cubic Zr6PdSb (space group Pm-3)
functional: DFT (PBEsol)
Poisson's ratio (Hill average): 0.301
longitudinal speed of sound in a polycrystal: 4.959 km/s
transverse speed of sound in a polycrystal: 2.648 km/s
elastic Debye temperature: 321.9 K

cubic Sc3ZnS (space group Pm-3m)
functional: HSE06 hybrid DFT
Poisson's ratio (Hill average): 0.222
longitudinal speed of sound in a polycrystal: 6.541 km/s
transverse speed of sound in a polycrystal: 3.909 km/s
elastic Debye temperature: 461.8 K

cubic BaAlF6 (space group Fm-3m)
functional: DFT-LDA
Poisson's ratio (Hill average): 0.368

cubic Zr3ZnC (space group Pm-3m)
functional: HSE03
Poisson's ratio (Hill average): 0.208
longitudinal speed of sound in a polycrystal: 6.569 km/s
transverse speed of sound in a polycrystal: 3.989 km/s
elastic Debye temperature: 498.3 K

cubic AuSbSn (space group F-43m)
functional: DFT (PBEsol)
Poisson's ratio (Hill average): 0.430
longitudinal speed of sound in a polycrystal: 3.152 km/s
transverse speed of sound in a polycrystal: 1.105 km/s
elastic Debye temperature: 127.2 K

zinc blende CdTe, at p = 2 GPa
functional: DFT (PBEsol)
Poisson's ratio (Hill average): 0.382
longitudinal speed of sound in a polycrystal: 3.347 km/s
transverse speed of sound in a polycrystal: 1.461 km/s
elastic Debye temperature: 153.5 K
expt.: CdTe (F-43m) at ambient pressure: Debye temperature 158 K; CdTe (zincblende, F-43m) at ambient pressure: Poisson's ratio 0.41, longitudinal speed of sound 3.4 km/s (300 K), transverse speed of sound 1.7 km/s (300 K)

cubic AgTeF6 (space group Fm-3m)
functional: DFT (PBEsol)
Poisson's ratio (Hill average): 0.385

TiTaIr2 (space group Pm)
functional: DFT (PBEsol)
Poisson's ratio (Hill average): 0.370
longitudinal speed of sound in a polycrystal: 4.538 km/s
transverse speed of sound in a polycrystal: 2.063 km/s
elastic Debye temperature: 278.3 K

orthorhombic HfRhPtPd (space group Pmmm)
functional: DFT (PBEsol)
Poisson's ratio (Hill average): 0.290
longitudinal speed of sound in a polycrystal: 4.972 km/s
transverse speed of sound in a polycrystal: 2.705 km/s
elastic Debye temperature: 361.8 K

cubic VNi5 (space group F-43m)
functional: HSE06 hybrid DFT
Poisson's ratio (Hill average): 0.300
longitudinal speed of sound in a polycrystal: 6.468 km/s
transverse speed of sound in a polycrystal: 3.459 km/s
elastic Debye temperature: 517.4 K

cubic Zr6PtIn (space group Pm-3)
functional: DFT (PBEsol)
Poisson's ratio (Hill average): 0.332
longitudinal speed of sound in a polycrystal: 4.604 km/s
transverse speed of sound in a polycrystal: 2.309 km/s
elastic Debye temperature: 281.9 K

cubic TlZnF3 (space group Pm-3m)
functional: DFT-LDA
Poisson's ratio (Hill average): 0.332
longitudinal speed of sound in a polycrystal: 4.262 km/s
transverse speed of sound in a polycrystal: 2.139 km/s
elastic Debye temperature: 301.8 K

cubic ScAgZnAl (space group F-43m)
functional: DFT (PBEsol)
Poisson's ratio (Hill average): 0.334
longitudinal speed of sound in a polycrystal: 4.957 km/s
transverse speed of sound in a polycrystal: 2.477 km/s
elastic Debye temperature: 324.5 K

cubic Nb2CrRu (space group Fm-3m)
functional: DFT (PBEsol)
Poisson's ratio (Hill average): 0.330
longitudinal speed of sound in a polycrystal: 6.271 km/s
transverse speed of sound in a polycrystal: 3.157 km/s
elastic Debye temperature: 428.3 K

orthorhombic TaCu (space group Pmmn)
functional: DFT (PBEsol)
Poisson's ratio (Hill average): 0.327
longitudinal speed of sound in a polycrystal: 4.628 km/s
transverse speed of sound in a polycrystal: 2.345 km/s
elastic Debye temperature: 319.0 K

orthorhombic RuPdCuGa (space group Pmmm)
functional: DFT (PBEsol)
Poisson's ratio (Hill average): 0.336
longitudinal speed of sound in a polycrystal: 5.385 km/s
transverse speed of sound in a polycrystal: 2.677 km/s
elastic Debye temperature: 378.7 K